* Y–O bond scission in Y(OH)F(H₂O)-OY(OH)₂(H₂O), a molecular model of Y₂O₃, via acidic hydrolysis with H₃O⁺ in water, 3 additional explicit water molecules, 1 M etchant, hydrolysis: ωB97M-V/SMD//B3LYP-D4 (remark: this method missed its lab check; the change with temperature is unreliable; the metal has fewer neighbors than in many solids, so may react far more easily than its film; the metal may hold too few waters; ωB97M-V's barriers on metals are below measured ones; forms with a further bridge, which can be much lower, were left out) Gibbs energy of activation at 80 °C taken as the largest increase from the reactants or any preceding minimum 52.6 kJ mol⁻¹, log10 of the reaction rate per bond in 1/s from the Eyring equation at 80 °C with 1 M etchant 5.1, Gibbs energy of activation at 160 °C taken as the largest increase from the reactants or any preceding minimum 55.6 kJ mol⁻¹, log10 of the reaction rate per bond in 1/s from the Eyring equation at 160 °C with 1 M etchant 6.3
* aqueous Zr-O scission with H₂O₂ as the etching species (no O-O cleavage, Zr(OH)₂F-OZr(OH)₃ cluster for ZrO₂), microsolvated by 3 extra waters, 1 mol/L etchant, metal binds the entering ligand first: ωB97M-V/SMD//B3LYP-D4 (remark: this method missed its lab check; the change with temperature is unreliable; the metal has fewer neighbors than in many solids, so may react far more easily than its film; the metal may hold too few waters; ωB97M-V's barriers on metals are below measured ones; forms with a further bridge, which can be much lower, were left out) Gibbs energy of activation at 80 °C taken as the largest increase from the reactants or any preceding minimum 58.9 kJ mol⁻¹, log10 of the reaction rate per bond in 1/s from the Eyring equation at 80 °C with 1 M etchant 4.2
* the aqueous cleavage of the Zr-O bond of Zr(OH)3-OZr(OH)3 (a cluster model of ZrO2) by acetic acid, 3 further explicit waters, etchant at 1 mol/L, a path on which the metal first binds the new group: ωB97M-V/SMD//B3LYP-D4 (remark: this method missed its lab check; the change with temperature is unreliable; the metal has fewer neighbors than in many solids, so may react far more easily than its film; the metal may hold too few waters; ωB97M-V's barriers on metals are below measured ones; forms with a further bridge, which can be much lower, were left out) Gibbs energy of activation at 80 °C taken as the largest increase from the reactants or any preceding minimum 51.6 kJ mol⁻¹, log10 of the reaction rate per bond in 1/s from the Eyring equation at 80 °C with 1 M etchant 5.2
* Si-C bond oxidation by H₂SO₅(aq) (low-k organosilicate, cluster model Si(OH)F₂-CH₃), 3 extra waters included explicitly, relative to the preassociated etchant at 1 M, multistep oxidation path: ωB97M-V/SMD//B3LYP-D4 (remark: this method missed its lab check; the change with temperature is unreliable; B3LYP-D4 and ωB97M-V disagree, so the saddle may be misplaced; probably too high, as this functional overestimates saddles with a long O-O bond) Gibbs energy of activation at 80 °C taken as the largest increase from the reactants or any preceding minimum 164.1 kJ mol⁻¹, common logarithm of the transition-state theory (TST) rate per bond per second with 1 molar pre-associated etchant at 80 °C -11.4, Gibbs energy of activation at 130 °C taken as the largest increase from the reactants or any preceding minimum 173.5 kJ mol⁻¹, common logarithm of the transition-state theory (TST) rate per bond per second with 1 molar pre-associated etchant at 130 °C -9.6
* Si-N bond-breaking reaction in wet etching of silicon nitride by aqueous F⁻ (cluster model Si(NH₂)₂(OH)-NHSiH₃), 1 extra explicit H2O, etchant concentration 1 mol/L, stepwise via adduct: ωB97M-V/SMD//B3LYP-D4 (remark: this method missed its lab check; the change with temperature is unreliable; with so few waters the barrier may be far off; ωB97M-V's Si-N barriers are far below those from measured etch rates) Gibbs energy of activation at 80 °C taken as the largest increase from the reactants or any preceding minimum 54.7 kJ mol⁻¹, log10 of the reaction rate per bond in 1/s from the Eyring equation at 80 °C with 1 M etchant 4.8
* NH₃-aided aqueous reaction of water with the SiGe model cluster GeH₃-SiH₃ that breaks the Ge–Si bond, 3 extra explicit H2O, [etchant] = 1 M, direct route, no adduct: ωB97M-V/SMD//B3LYP-D4 (remark: this method missed its lab check; the change with temperature is unreliable; rough, as its top isn't a saddle; ωB97M-V's barriers for Ge and SiGe are far above those from measured etch rates) Gibbs energy of activation at 80 °C taken as the largest increase from the reactants or any preceding minimum 159.4 kJ mol⁻¹, log10 of the reaction rate per bond in 1/s from the Eyring equation at 80 °C with 1 M etchant -10.7
* aqueous reaction of water with the Ta₂O₅ model cluster TaO(OH)₂-OTaO(OH)₂ that breaks the Ta–O bond, pure-water hydrolysis, 2 explicit water molecules added: ωB97M-V/SMD//B3LYP-D4 (remark: this method missed its lab check; the change with temperature is unreliable; rough, as its top isn't a saddle; the metal has fewer neighbors than in many solids, so may react far more easily than its film; the metal may hold too few waters; ωB97M-V's barriers on metals are below measured ones; forms with a further bridge, which can be much lower, were left out) Gibbs energy of activation at 80 °C taken as the largest increase from the reactants or any preceding minimum 54.0 kJ mol⁻¹, log10 of the reaction rate per bond in 1/s from the Eyring equation for pure water at 80 °C 4.9, Gibbs energy of activation at 160 °C taken as the largest increase from the reactants or any preceding minimum 54.6 kJ mol⁻¹, log10 of the reaction rate per bond in 1/s from the Eyring equation for pure water at 160 °C 6.4
* NH₃-assisted oxidation by H₂O₂ in water of the Ge-Si bond in a GeH(SiH₃)(OH)-SiH₃ cluster representing SiGe, 3 extra waters included explicitly, relative to the preassociated etchant at 1 M, multistep oxidation path: ωB97M-V/SMD//B3LYP-D4 (remark: this method missed its lab check; the change with temperature is unreliable; ωB97M-V's barriers for Ge and SiGe are far above those from measured etch rates) Gibbs energy of activation at 80 °C taken as the largest increase from the reactants or any preceding minimum 76.6 kJ mol⁻¹, common logarithm of the transition-state theory (TST) rate per bond per second with 1 molar pre-associated etchant at 80 °C 1.5